Relaxed structures from a DFT study of an N vacancy near the interface of Si3N4 on the polar faces of GaN

They can include metastable forms and reference structures, such as a clean host or a free molecule. Learned potentials proposed many of the starting structures, and made any amorphous part.

A periodic cell (Ga75H21N145Si50, charge +3), relaxed in r2SCAN:
291
Lattice="11.4786 0 0 -0.4415 11.4701 0 -0.2932 -0.2245 23.9293" pbc="T T T"
N 10.212 1.238 0.473
N 0.065 6.598 0.577
N 9.207 4.398 0.716
N 1.752 0.403 0.847
N 7.049 1.947 0.757
N 3.889 2.652 0.816
N 6.137 4.936 0.753
N 10.58 9.618 0.799
N 4.356 11.092 0.833
N 0.805 3.548 0.882
N 3.089 5.745 0.854
N 8.334 7.329 0.909
N 5.29 8.053 0.886
N 2.196 8.828 0.867
N 7.461 10.377 0.864
Ga 8.776 2.494 1.285
Ga 9.27 10.951 1.315
Ga 6.611 0.252 1.416
Ga 0.459 1.652 1.39
Ga 5.736 3.127 1.418
Ga 4.776 6.242 1.419
Ga 1.822 6.999 1.391
Ga 10.166 7.825 1.364
Ga 0.877 10.155 1.409
Ga 3.397 0.899 1.546
Ga 2.634 4.061 1.478
Ga 10.98 4.855 1.46
Ga 7.853 5.54 1.474
Ga 7.026 8.609 1.506
Ga 3.947 9.289 1.52
N 8.823 2.493 3.281
N 10.128 7.83 3.314
N 9.242 10.927 3.286
N 6.577 0.176 3.365
N 0.392 1.719 3.355
N 5.686 3.234 3.366
N 2.607 3.981 3.414
N 10.993 4.813 3.367
N 7.892 5.535 3.383
N 4.843 6.299 3.383
N 1.721 7.069 3.365
N 7.031 8.607 3.416
N 3.94 9.349 3.427
N 0.842 10.112 3.378
N 3.504 0.934 3.455
Ga 1.705 0.429 4.024
Ga 10.118 1.222 3.996
Ga 7.043 1.972 3.967
Ga 0.835 3.493 4.011
Ga 9.23 4.258 3.996
Ga 6.124 5.011 4.025
Ga 3.054 5.792 3.993
Ga -0.028 6.59 4.025
Ga 8.368 7.327 4.008
Ga 5.267 8.067 4.05
Ga 2.149 8.845 4.029
Ga 10.553 9.632 3.975
Ga 7.486 10.407 4.001
Ga 3.938 2.727 4.052
Ga 4.393 11.136 4.056
N 7.028 1.975 5.934
N 9.229 4.268 5.944
N 8.357 7.339 5.949
N 10.544 9.64 5.936
N 1.708 0.451 5.99
N 10.113 1.218 5.966
N 3.929 2.739 5.993
N 0.829 3.504 5.971
N 6.133 5.022 5.965
N 3.043 5.798 5.952
N -0.051 6.578 5.966
N 5.254 8.087 5.984
N 2.152 8.867 5.974
N 7.474 10.404 5.951
N 4.376 11.152 5.996
Ga 6.586 0.198 6.603
Ga 3.481 0.957 6.611
Ga 0.395 1.727 6.626
Ga 8.778 2.488 6.589
Ga 5.701 3.237 6.599
Ga 2.602 4.021 6.597
Ga 10.991 4.789 6.587
Ga 7.899 5.552 6.564
Ga 4.806 6.296 6.597
Ga 1.728 7.076 6.588
Ga 10.114 7.869 6.595
Ga 7.024 8.618 6.576
Ga 3.921 9.363 6.6
Ga 0.825 10.134 6.613
Ga 9.231 10.901 6.603
N 10.992 4.802 8.547
N 7.891 5.569 8.504
N 4.802 6.295 8.547
N 1.721 7.084 8.528
N 10.112 7.901 8.547
N 7.012 8.629 8.522
N 3.91 9.362 8.542
N 6.567 0.194 8.568
N 3.478 0.968 8.572
N 0.397 1.732 8.639
N 8.767 2.499 8.554
N 5.686 3.238 8.553
N 2.596 4.024 8.561
N 0.827 10.141 8.591
N 9.222 10.907 8.572
Ga 9.207 4.308 9.135
Ga -0.048 6.614 9.142
Ga 8.341 7.355 9.126
Ga 5.249 8.091 9.132
Ga 1.75 0.428 9.215
Ga 10.069 1.218 9.171
Ga 7.001 1.975 9.2
Ga 3.917 2.755 9.204
Ga 0.844 3.555 9.188
Ga 6.141 5.024 9.152
Ga 3.026 5.814 9.186
Ga 2.156 8.848 9.194
Ga 7.453 10.393 9.191
Ga 4.344 11.137 9.171
Ga 10.548 9.667 9.264
N 8.339 7.383 11.048
N 9.192 4.348 11.067
N 6.142 5 11.106
N 2.999 5.82 11.133
N -0.065 6.648 11.07
N 5.249 8.074 11.072
N 2.159 8.829 11.146
N 4.29 11.104 11.119
N 10.07 1.239 11.18
N 7.002 1.958 11.18
N 3.904 2.768 11.167
N 0.824 3.554 11.247
N 7.442 10.404 11.167
N 1.751 0.443 11.261
N 10.554 9.734 11.291
Ga 0.386 1.727 11.475
Ga 6.49 0.149 11.742
Ga 8.766 2.583 11.718
Ga 10.939 4.896 11.665
Ga 7.861 5.638 11.732
Ga 4.797 6.282 11.67
Ga 10.075 7.901 11.75
Ga 6.998 8.598 11.708
Ga 3.927 9.293 11.744
Ga 3.535 0.984 11.839
Ga 5.681 3.238 11.766
Ga 1.673 7.065 11.821
Ga 2.617 4.074 11.887
Ga 0.923 10.083 11.918
Ga 9.139 10.97 11.879
H 0.141 0.106 13.47
H 3.876 1.175 13.466
N 6.071 -0.045 13.577
N 8.983 2.947 13.569
N 10.776 5.235 13.601
N 4.987 6.16 13.564
N 6.955 8.334 13.61
N 8.056 5.792 13.662
N 1.363 7.203 13.749
N 9.948 7.858 13.664
N 5.558 3.173 13.848
N 2.917 4.306 13.756
N 4.015 8.729 13.767
N 1.545 9.902 13.868
N 8.975 -0.027 13.988
H -0.029 4.564 14.002
H 6.523 3.421 14.094
Si 9.137 4.589 14.097
H 4.243 9.678 14.108
Si 8.347 7.447 14.188
Si 5.465 7.658 14.185
Si 4.521 4.705 14.281
Si -0.25 6.877 14.275
Si 5.517 1.325 14.527
H 0.436 2.575 14.482
Si 2.311 8.448 14.467
H 9.241 10.91 14.519
Si 0.488 10.94 14.595
Si 8.803 1.708 14.721
Si 6.907 11.169 14.679
N 0.532 3.365 15.107
Si 2.155 3.899 15.214
N 7.205 1.393 15.271
N 1.452 0.774 15.573
N 3.367 2.726 15.778
N 9.192 4.31 15.761
N 10.755 10.543 15.774
N 4.607 0.467 15.94
N 10.075 1.802 15.927
N 5.664 7.674 15.904
N 8.386 7.887 15.916
N 4.63 4.902 15.998
N -0.416 6.809 16.029
N 6.559 10.239 16.066
Si 2.975 1.171 16.243
Si 10.605 3.437 16.161
N 2.666 8.155 16.192
Si -0.17 0.748 16.391
H 9.03 5.082 16.396
N 1.908 5.223 16.375
Si 6.972 8.626 16.562
H 6.591 2.236 16.773
Si 4.575 3.4 16.819
Si 9.76 7.598 16.891
Si 4.327 7.883 16.863
Si 5.155 10.868 16.962
Si 0.478 5.757 17.146
Si 3.397 5.362 17.162
Si -0.28 10.176 17.397
N 5.925 2.632 17.465
N 4.254 9.501 17.532
N 11.065 4.19 17.609
Si 2.577 9.101 17.68
N 2.486 1.413 17.857
N 10.209 8.945 17.905
N 1.346 10.163 17.933
H 6.79 6.13 17.958
N 11.175 0.276 18.059
N 9.396 6.441 18.092
N 3.997 6.656 18.061
H 1.831 0.74 18.211
N 3.594 3.963 18.156
N 6.928 8.835 18.319
N 6.482 0.163 18.394
H 8.961 2.104 18.382
N 0.638 6.763 18.593
Si 5.973 1.735 18.917
Si 2.795 2.682 18.898
Si 7.939 6.081 18.875
Si 10.069 3.881 19.07
Si 7.055 10.398 19.083
N 9.628 2.198 19.151
Si 10.61 6.443 19.347
N 8.412 4.514 19.396
Si 10.329 0.681 19.531
Si 10.062 9.215 19.585
N 2.368 8.57 19.654
Si 1.605 10.285 19.719
N 4.239 1.983 19.783
Si 4.271 6.099 19.76
N 8.828 10.639 19.757
N 3.582 10.561 19.916
Si 6.426 8.183 19.972
N 1.567 3.013 20.059
N 5.452 4.803 20.149
N 11.02 4.914 20.073
Si 1.587 7.113 20.06
N 6.583 2.505 20.318
N 2.582 5.725 20.283
N 4.841 7.682 20.319
N 9.996 7.697 20.294
N -0.023 9.922 20.27
N 2.05 0.403 20.444
N 7.522 6.931 20.369
Si 7.189 4.105 20.482
N 6.574 9.802 20.636
Si 3.726 0.528 20.662
Si 5.016 3.232 20.733
Si 1.217 4.596 20.658
Si 3.802 9.047 20.683
Si 1.12 1.618 21.091
H -0.252 10.512 21.066
N 10.985 0.978 21.175
Si 8.844 7.361 21.489
Si 8.037 10.223 21.466
N 0.747 7.318 21.639
H 0.298 8.231 21.578
N 8.495 0.354 22.14
N 7.381 4.31 22.211
N 8.635 8.875 22.238
N 4.039 0.77 22.345
N 4.547 3.449 22.349
N 0.831 4.802 22.35
N 9.596 6.004 22.387
N 3.703 9.298 22.357
H 5.361 5.995 22.522
Si 9.871 1.329 22.58
N 1.686 2.245 22.59
N 10.174 3.071 22.568
H 7.669 0.63 22.676
Si -0.117 6.201 22.71
Si 8.997 4.396 22.886
Si 5.771 4.648 22.948
Si 3.427 2.287 23.043
Si 0.429 3.351 23.104
Si 3.769 10.736 23.101
H 10.202 9.363 23.706
H 8.009 7.161 23.824
H 4.915 7.907 23.797
H 2.002 8.59 23.777
H 7.174 10.03 23.782

A periodic cell (Ga75H21N145Si50, charge +3), relaxed in r2SCAN:
291
Lattice="11.4786 0 0 -0.4415 11.4701 0 -0.2932 -0.2245 23.9293" pbc="T T T"
N 10.215 1.244 0.45
N 0.105 6.638 0.536
N 9.231 4.417 0.699
N 6.152 4.948 0.749
N 7.056 1.952 0.766
N 3.886 2.7 0.841
N 3.106 5.781 0.841
N 10.608 9.642 0.79
N 1.76 0.443 0.857
N 0.815 3.576 0.86
N 8.354 7.356 0.901
N 2.245 8.884 0.861
N 7.477 10.4 0.911
N 5.312 8.067 0.961
N 4.388 11.199 1.021
Ga 8.787 2.519 1.288
Ga 9.29 10.961 1.327
Ga 0.46 1.681 1.394
Ga 5.748 3.147 1.439
Ga 11.002 4.888 1.447
Ga 4.79 6.259 1.444
Ga 1.85 7.043 1.393
Ga 10.19 7.847 1.354
Ga 0.901 10.195 1.426
Ga 6.677 0.289 1.55
Ga 2.636 4.108 1.491
Ga 7.872 5.564 1.465
Ga 3.383 0.955 1.602
Ga 7.051 8.627 1.552
Ga 3.984 9.333 1.572
N 8.831 2.514 3.277
N 10.144 7.85 3.304
N 9.257 10.943 3.292
N 0.393 1.744 3.351
N 5.694 3.251 3.378
N 2.611 4.01 3.418
N 11.005 4.84 3.351
N 7.903 5.554 3.373
N 4.849 6.314 3.4
N 1.734 7.099 3.36
N 0.856 10.135 3.383
N 6.604 0.202 3.456
N 3.5 0.968 3.499
N 7.05 8.626 3.452
N 3.95 9.375 3.468
Ga 10.125 1.241 4.008
Ga 7.058 2.009 4.015
Ga 0.84 3.516 4.019
Ga 9.245 4.28 3.996
Ga 6.136 5.031 4.038
Ga 3.059 5.816 4.015
Ga -0.015 6.612 4.03
Ga 8.388 7.34 4.021
Ga 10.568 9.649 3.988
Ga 7.513 10.418 4.05
Ga 1.702 0.454 4.051
Ga 3.939 2.759 4.081
Ga 5.278 8.083 4.076
Ga 2.156 8.869 4.056
Ga 4.392 11.167 4.099
N 9.236 4.28 5.938
N 10.551 9.653 5.941
N 1.705 0.463 5.999
N 10.114 1.229 5.963
N 7.032 1.996 5.961
N 3.927 2.757 6.012
N 0.831 3.516 5.964
N 6.138 5.035 5.97
N 3.042 5.812 5.964
N -0.045 6.59 5.967
N 8.367 7.348 5.955
N 5.256 8.099 6.002
N 2.151 8.882 5.992
N 7.484 10.415 5.983
N 4.372 11.169 6.029
Ga 6.589 0.212 6.623
Ga 3.469 0.973 6.644
Ga 0.395 1.74 6.644
Ga 8.789 2.5 6.606
Ga 5.699 3.253 6.621
Ga 2.593 4.033 6.621
Ga 10.999 4.797 6.599
Ga 7.907 5.56 6.572
Ga 4.807 6.305 6.61
Ga 1.729 7.092 6.609
Ga 10.121 7.883 6.608
Ga 7.03 8.624 6.593
Ga 3.92 9.374 6.624
Ga 0.826 10.153 6.644
Ga 9.243 10.916 6.628
N 10.996 4.796 8.548
N 7.889 5.574 8.505
N 1.718 7.094 8.544
N 7.008 8.63 8.53
N 6.56 0.198 8.577
N 3.455 0.973 8.597
N 0.395 1.733 8.613
N 8.767 2.5 8.554
N 5.679 3.242 8.565
N 2.581 4.023 8.572
N 4.796 6.295 8.552
N 10.113 7.911 8.556
N 3.901 9.362 8.562
N 0.823 10.156 8.612
N 9.226 10.914 8.583
Ga 9.208 4.307 9.131
Ga -0.055 6.607 9.14
Ga 8.342 7.36 9.131
Ga 5.245 8.089 9.139
Ga 10.093 1.232 9.205
Ga 7.001 1.979 9.203
Ga 3.905 2.761 9.215
Ga 0.832 3.521 9.243
Ga 6.138 5.027 9.156
Ga 3.018 5.808 9.192
Ga 2.141 8.862 9.222
Ga 7.454 10.398 9.19
Ga 4.331 11.145 9.174
Ga 1.713 0.451 9.287
Ga 10.551 9.68 9.289
N 10.059 1.244 11.147
N 9.18 4.343 11.056
N 6.134 4.997 11.104
N 2.996 5.806 11.135
N -0.081 6.64 11.062
N 8.336 7.386 11.05
N 5.245 8.061 11.077
N 4.277 11.098 11.121
N 6.983 1.952 11.176
N 3.893 2.767 11.181
N 0.81 3.529 11.24
N 2.139 8.833 11.18
N 7.428 10.393 11.158
N 1.724 0.439 11.296
N 10.55 9.745 11.329
Ga 10.941 4.87 11.639
Ga 6.482 0.14 11.725
Ga 8.764 2.565 11.69
Ga 7.858 5.631 11.71
Ga 4.788 6.268 11.673
Ga 10.076 7.905 11.744
Ga 6.992 8.596 11.708
Ga 3.923 9.283 11.736
Ga 3.505 0.976 11.8
Ga 5.673 3.235 11.766
Ga 1.659 7.047 11.789
Ga 0.339 1.719 11.856
Ga 2.58 4.06 11.891
Ga 9.118 10.998 11.852
Ga 0.919 10.103 11.989
H 0.182 1.512 13.395
H 3.961 1.196 13.487
N 8.909 2.95 13.546
N 6.053 -0.101 13.555
N 10.749 5.192 13.575
N 8.036 5.786 13.64
N 4.978 6.131 13.572
N 6.957 8.319 13.618
N 1.364 7.105 13.716
N 9.96 7.823 13.656
N 4.028 8.679 13.741
N 5.543 3.164 13.841
N 2.905 4.271 13.771
N 8.946 -0.009 13.95
H -0.058 4.525 13.98
N 1.547 9.801 13.951
H 6.508 3.397 14.099
Si 9.102 4.574 14.068
H 4.218 9.629 14.099
Si -0.253 6.816 14.238
Si 8.356 7.423 14.156
Si 5.469 7.625 14.181
Si 4.511 4.674 14.283
H 0.383 2.644 14.392
Si 2.357 8.302 14.433
Si 5.444 1.283 14.453
H 9.255 10.963 14.474
Si 8.745 1.704 14.679
Si 6.89 11.163 14.652
N 0.505 3.355 15.125
N 7.152 1.372 15.246
Si 2.134 3.864 15.221
Si 0.817 10.562 15.215
N 1.428 0.769 15.52
N 10.584 10.609 15.637
N 9.158 4.311 15.737
N 3.337 2.694 15.803
N 4.565 0.43 15.9
N 9.995 1.807 15.92
N 5.671 7.652 15.909
N 8.406 7.849 15.894
N 4.64 4.86 16.011
N -0.416 6.73 15.998
Si 10.559 3.421 16.128
N 2.764 7.926 16.125
N 6.55 10.225 16.055
Si -0.212 0.761 16.245
Si 2.951 1.14 16.235
N 1.926 5.147 16.419
H 9.009 5.093 16.36
Si 6.984 8.6 16.482
H 6.565 2.14 16.735
Si 4.58 3.35 16.809
Si 9.768 7.512 16.86
Si 4.336 7.85 16.885
N 1.185 9.946 16.851
Si 5.09 10.823 16.901
Si 0.467 5.661 17.109
Si 3.423 5.319 17.191
Si -0.464 10.133 17.237
N 5.925 2.562 17.449
Si 2.421 9.038 17.46
N 4.137 9.508 17.489
N 11.032 4.119 17.593
N 2.529 1.239 17.898
H 6.783 6.064 17.917
N 10.176 8.88 17.893
N 11.186 0.212 18.005
N 9.398 6.368 18.065
N 4.063 6.61 18.098
H 1.726 0.684 18.163
H 9.053 2.032 18.237
N 3.615 3.882 18.173
N 6.939 8.789 18.252
N 6.434 0.104 18.395
N 0.602 6.618 18.541
Si 7.952 5.966 18.808
Si 5.978 1.698 18.911
Si 2.817 2.582 18.883
Si 10.067 3.808 19.045
Si 7.05 10.357 18.987
N 9.608 2.127 19.092
N 2.009 8.682 19.152
Si 10.603 6.352 19.321
N 8.408 4.428 19.373
Si 10.334 0.643 19.474
Si 10.122 9.161 19.573
N 8.807 10.567 19.749
N 4.254 1.888 19.812
Si 4.274 6.115 19.791
Si 6.505 8.043 19.804
Si 1.588 7.175 19.878
N 1.6 2.978 20.041
N 11.005 4.832 20.068
Si 1.747 10.125 20.079
N 5.452 4.788 20.162
N 2.577 5.778 20.227
N 6.572 2.478 20.317
N 7.576 6.847 20.297
N 10.037 7.644 20.264
N 4.911 7.701 20.344
N 0.016 9.909 20.327
N 3.549 10.345 20.344
N 2.1 0.341 20.504
Si 7.189 4.072 20.484
Si 1.231 4.596 20.613
N 6.489 9.732 20.551
Si 5.008 3.21 20.728
Si 3.762 0.488 20.788
Si 4.728 9.297 21.019
H -0.296 10.646 20.964
N 10.993 0.951 21.129
Si 1.14 1.598 21.079
Si 8.869 7.308 21.448
Si 8.025 10.192 21.443
N 0.81 7.356 21.549
H 0.278 8.222 21.508
N 8.491 0.314 22.125
N 7.399 4.305 22.203
N 8.578 8.817 22.167
N 4.542 3.458 22.346
N 0.867 4.804 22.314
N 4.072 0.799 22.443
N 9.638 5.992 22.357
N 10.189 3.056 22.539
H 5.385 6.004 22.515
Si 9.88 1.313 22.566
N 1.689 2.239 22.579
H 7.702 0.575 22.724
Si -0.055 6.222 22.668
N 4.703 9.535 22.656
Si 9.021 4.392 22.873
Si 5.782 4.654 22.945
Si 3.417 2.325 23.079
Si 0.44 3.36 23.084
Si 4.142 10.909 23.29
H 10.262 9.402 23.698
H 8.006 7.218 23.819
H 2.012 8.635 23.771
H 7.094 10.076 23.832
H 4.987 7.983 23.876

A periodic cell (Ga75H21N145Si50, charge +3), relaxed in r2SCAN:
291
Lattice="11.4786 0 0 -0.4415 11.4701 0 -0.2932 -0.2245 23.9293" pbc="T T T"
N 10.239 1.206 0.467
N 0.075 6.557 0.611
N 9.23 4.372 0.715
N 7.072 1.927 0.764
N 3.918 2.645 0.837
N 6.159 4.918 0.758
N 10.609 9.591 0.807
N 1.779 0.385 0.852
N 0.822 3.52 0.901
N 3.107 5.729 0.854
N 8.355 7.311 0.913
N 5.311 8.034 0.91
N 2.224 8.811 0.876
N 7.483 10.359 0.875
N 4.393 11.098 0.909
Ga 8.798 2.472 1.292
Ga 9.296 10.921 1.324
Ga 0.48 1.622 1.406
Ga 5.766 3.11 1.438
Ga 4.792 6.226 1.432
Ga 1.842 6.981 1.407
Ga 10.184 7.804 1.385
Ga 0.903 10.138 1.421
Ga 6.653 0.242 1.465
Ga 2.654 4.049 1.494
Ga 10.996 4.824 1.484
Ga 7.876 5.522 1.479
Ga 7.047 8.591 1.521
Ga 3.971 9.275 1.546
Ga 3.415 0.891 1.572
N 8.841 2.476 3.283
N 10.145 7.814 3.327
N 9.261 10.908 3.29
N 6.601 0.163 3.398
N 0.407 1.699 3.361
N 5.705 3.218 3.377
N 2.623 3.966 3.423
N 11.008 4.794 3.382
N 7.91 5.518 3.385
N 4.856 6.282 3.392
N 1.737 7.054 3.374
N 7.049 8.592 3.428
N 3.954 9.335 3.448
N 0.86 10.095 3.384
N 3.518 0.923 3.473
Ga 1.72 0.412 4.041
Ga 10.134 1.204 4.006
Ga 7.063 1.962 3.989
Ga 0.851 3.473 4.023
Ga 9.245 4.24 4.009
Ga 6.141 4.997 4.034
Ga 3.068 5.776 4.01
Ga -0.012 6.572 4.04
Ga 8.384 7.31 4.018
Ga 2.162 8.83 4.047
Ga 10.572 9.618 3.987
Ga 7.508 10.389 4.019
Ga 3.953 2.715 4.07
Ga 5.283 8.052 4.062
Ga 4.407 11.125 4.076
N 7.039 1.965 5.945
N 9.24 4.254 5.949
N 10.557 9.63 5.942
N 1.718 0.437 5.993
N 10.123 1.204 5.964
N 3.937 2.726 6.005
N 0.841 3.488 5.969
N 6.145 5.008 5.968
N 3.051 5.783 5.962
N -0.04 6.563 5.976
N 8.369 7.324 5.953
N 5.263 8.074 5.992
N 2.159 8.855 5.988
N 7.488 10.392 5.962
N 4.382 11.142 6.012
Ga 6.597 0.187 6.609
Ga 3.481 0.946 6.632
Ga 0.405 1.714 6.639
Ga 8.793 2.473 6.6
Ga 5.709 3.225 6.61
Ga 2.604 4.004 6.614
Ga 11.006 4.768 6.598
Ga 7.911 5.538 6.57
Ga 4.816 6.28 6.599
Ga 1.737 7.065 6.6
Ga 10.125 7.86 6.6
Ga 7.037 8.605 6.579
Ga 3.929 9.35 6.61
Ga 0.834 10.129 6.633
Ga 9.246 10.893 6.617
N 11.004 4.779 8.549
N 7.897 5.561 8.505
N 4.806 6.279 8.543
N 1.726 7.077 8.54
N 10.119 7.898 8.548
N 7.02 8.62 8.518
N 6.57 0.186 8.567
N 3.465 0.96 8.589
N 0.403 1.72 8.611
N 8.774 2.487 8.552
N 5.689 3.227 8.56
N 2.591 4.006 8.569
N 3.912 9.35 8.552
N 0.83 10.144 8.606
N 9.232 10.904 8.578
Ga 9.215 4.294 9.128
Ga -0.052 6.592 9.127
Ga 8.35 7.348 9.124
Ga 5.259 8.073 9.118
Ga 10.1 1.221 9.2
Ga 7.01 1.966 9.198
Ga 3.916 2.747 9.209
Ga 0.842 3.51 9.24
Ga 6.147 5.013 9.151
Ga 3.03 5.792 9.179
Ga 2.15 8.849 9.198
Ga 7.461 10.387 9.181
Ga 4.343 11.135 9.159
Ga 1.722 0.442 9.273
Ga 10.555 9.666 9.273
N -0.083 6.636 11.049
N 8.347 7.383 11.045
N 10.068 1.248 11.147
N 9.189 4.343 11.055
N 6.143 4.994 11.104
N 3.01 5.801 11.125
N 5.264 8.052 11.053
N 4.29 11.1 11.109
N 6.992 1.95 11.176
N 3.902 2.764 11.181
N 0.82 3.532 11.242
N 2.149 8.831 11.164
N 7.437 10.393 11.153
N 1.733 0.443 11.288
N 10.554 9.742 11.32
Ga 10.947 4.869 11.641
Ga 6.492 0.141 11.723
Ga 8.771 2.57 11.694
Ga 7.867 5.632 11.708
Ga 4.8 6.268 11.667
Ga 1.66 7.035 11.745
Ga 10.083 7.902 11.745
Ga 7.004 8.595 11.697
Ga 3.945 9.282 11.685
Ga 3.517 0.974 11.793
Ga 5.682 3.235 11.764
Ga 9.127 11.003 11.842
Ga 0.348 1.724 11.854
Ga 2.591 4.06 11.892
Ga 0.921 10.108 11.941
H 0.193 1.53 13.397
H 3.977 1.2 13.492
N 6.067 -0.089 13.557
N 8.905 2.977 13.55
N 10.76 5.21 13.584
N 8.044 5.803 13.638
N 4.985 6.151 13.573
N 6.974 8.338 13.608
N 1.368 7.113 13.672
N 9.97 7.836 13.665
N 4.058 8.703 13.676
N 5.553 3.179 13.844
N 2.915 4.294 13.774
N 8.963 0.021 13.946
N 1.559 9.818 13.945
H -0.047 4.543 13.986
H 4.244 9.658 14.028
H 6.52 3.412 14.093
Si 9.11 4.596 14.078
Si -0.239 6.835 14.248
Si 8.362 7.438 14.164
Si 5.491 7.645 14.175
Si 4.524 4.692 14.285
Si 2.386 8.309 14.309
H 0.395 2.677 14.42
Si 5.462 1.298 14.454
H 9.27 10.991 14.467
Si 6.914 11.176 14.647
Si 8.759 1.734 14.686
N 7.164 1.385 15.247
N 0.525 3.386 15.151
Si 2.146 3.906 15.231
Si 0.793 10.612 15.165
N 1.459 0.792 15.514
N 10.596 10.659 15.622
N 3.349 2.727 15.813
N 9.176 4.362 15.752
N 4.588 0.449 15.926
N 10.015 1.87 15.914
N 5.697 7.667 15.908
N 8.403 7.845 15.903
N 4.647 4.885 16.016
N -0.372 6.793 16.024
N 2.843 7.957 15.986
N 6.59 10.237 16.049
Si -0.195 0.825 16.239
Si 10.582 3.49 16.16
Si 2.97 1.176 16.253
H 8.991 5.14 16.369
N 1.936 5.216 16.418
Si 7.001 8.616 16.535
H 6.588 2.186 16.732
Si 4.596 3.377 16.819
Si 9.772 7.539 16.862
Si 4.379 7.806 16.903
N 1.178 9.988 16.899
Si 5.193 10.889 16.924
Si 2.597 9.264 16.988
Si 3.421 5.323 17.197
Si 0.517 5.768 17.175
Si -0.489 10.197 17.24
N 5.945 2.594 17.449
N 4.19 9.525 17.429
N 11.071 4.208 17.618
N 10.135 8.933 17.839
N 2.521 1.271 17.908
N 11.197 0.291 17.962
H 6.844 6.114 17.957
N 9.45 6.43 18.116
N 4.024 6.619 18.102
H 1.704 0.729 18.165
N 3.611 3.907 18.177
H 9.046 2.112 18.312
N 6.906 8.824 18.295
N 6.5 0.138 18.385
N 0.702 6.798 18.636
Si 6.009 1.719 18.907
Si 2.822 2.606 18.903
Si 7.989 6.06 18.88
N 9.663 2.197 19.125
Si 10.103 3.884 19.074
Si 7.088 10.379 19.063
N 8.448 4.497 19.41
Si 10.672 6.447 19.364
Si 10.367 0.687 19.474
Si 10.12 9.206 19.518
N 8.889 10.622 19.728
N 4.277 1.945 19.792
Si 4.299 6.074 19.792
Si 6.48 8.161 19.962
N 0.081 9.987 20.01
N 3.661 10.517 19.988
N 1.599 2.951 20.068
N 5.486 4.783 20.149
N -0.41 4.905 20.078
N 2.362 8.569 20.081
Si 1.81 10.183 20.055
Si 1.609 7.087 20.185
N 6.613 2.486 20.309
N 2.611 5.691 20.332
N 4.907 7.644 20.34
N 10.076 7.727 20.302
N 7.593 6.931 20.358
Si 7.221 4.083 20.487
N 2.153 0.336 20.613
N 6.633 9.781 20.618
Si 3.841 0.514 20.725
Si 5.046 3.216 20.733
Si 1.248 4.548 20.68
H -0.208 10.729 20.662
Si 3.917 8.997 20.796
N 11.035 0.934 21.14
Si 1.173 1.58 21.132
Si 8.904 7.357 21.49
Si 8.092 10.202 21.456
N 0.736 7.256 21.742
H 0.321 8.182 21.711
N 8.533 0.334 22.115
N 7.404 4.281 22.212
N 8.679 8.862 22.243
N 4.57 3.444 22.346
N 4.159 0.775 22.397
N 0.845 4.756 22.368
N 9.613 5.974 22.388
H 5.401 5.981 22.523
N 3.968 9.315 22.452
Si 9.906 1.293 22.58
N 1.727 2.223 22.619
N 10.202 3.03 22.561
H 7.705 0.605 22.654
Si -0.117 6.142 22.765
Si 9.016 4.363 22.89
Si 5.798 4.633 22.956
Si 3.472 2.279 23.07
Si 0.454 3.312 23.129
Si 3.92 10.757 23.174
H 10.23 9.338 23.715
H 8.03 7.147 23.829
H 4.934 7.914 23.823
H 2.028 8.568 23.787
H 7.177 10.024 23.793
